{"formula": "SrMnTeO6(11-20) surface", "sg": "P312", "case": "5.1 Å film", "xc": "DFT (PBEsol)", "surface energy γ [J/m²]": 1.10}
{"formula": "Na2TlPS4(100) surface", "sg": "I-42m", "case": "7.0 Å film", "xc": "r2SCAN meta-GGA", "surface energy γ [J/m²]": 0.29}
{"formula": "PtCu2Al(010) surface", "sg": "C2/m", "case": "6.9 Å film", "xc": "DFT-LDA", "remark": "doubtful: it includes the strain energy of another functional's geometry", "surface energy γ [J/m²]": 2.46}
{"formula": "U2Ir2In(100) surface", "sg": "P4/mbm", "case": "11.4 Å film", "xc": "rVV10", "surface energy γ [J/m²]": 1.84}
{"formula": "Nb2MoZn(110) surface", "sg": "P4/mmm", "case": "4.6 Å film", "xc": "rev-vdW-DF2", "remark": "doubtful: it includes the strain energy of another functional's geometry", "surface energy γ [J/m²]": 2.32}
{"formula": "BaCu2Al", "sg": "R-3m", "case": "(11-20) surface, 12.8 Å film", "xc": "WC", "remark": "doubtful: it includes the strain energy of another functional's geometry", "surface energy γ [J/m²]": 1.00}
{"formula": "Nb3Au2(110) surface", "sg": "I4/mmm", "case": "4.8 Å film", "xc": "r2SCAN meta-GGA", "surface energy γ [J/m²]": 1.70}
{"formula": "Fe2C(010) surface", "sg": "Pbcm", "case": "7.3 Å film", "xc": "DFT (PBEsol)", "surface energy γ [J/m²]": 3.38}
{"formula": "pyrite-type FeTe2(001) surface", "case": "6.2 Å film", "xc": "PET-OMat-S (machine-learned potential)", "surface energy γ [J/m²]": 0.58}
{"formula": "CaO2", "sg": "C2/c", "case": "(010) surface, 3.5 Å film", "xc": "MACE-MPA-0 (machine-learned potential)", "surface energy γ [J/m²]": 1.01}
{"formula": "Ru2IrCuAl2", "sg": "P4/mmm", "case": "(110) surface, 8.4 Å film", "xc": "r2SCAN meta-GGA", "surface energy γ [J/m²]": 2.23}
{"formula": "ordered PbSe0.4Te0.6(100) surface", "sg": "I4/mmm", "case": "8.9 Å film", "xc": "r2SCAN meta-GGA", "surface energy γ [J/m²]": 0.25}